DFT results

Crystal; Symmetry; Case; Theory; Calculated band gap [eV]; lab value
Hg3SSeTe; Imm2; -; r²SCAN0; 0.52; -
ordered MgTe0.5S0.5; Cm, No. 8; -; HSE06; 3.10; -
RhNaKRbH6; P3m1, No. 156; -; rev-vdW-DF2; 2.78; -
chalcopyrite SnCdP2; -; +1.5% [110]/[001] shear strain; HISS; 1.64; unstrained SnCdP2 (chalcopyrite, I-42d): band gap 1.17 eV (direct, lowest interband transition A)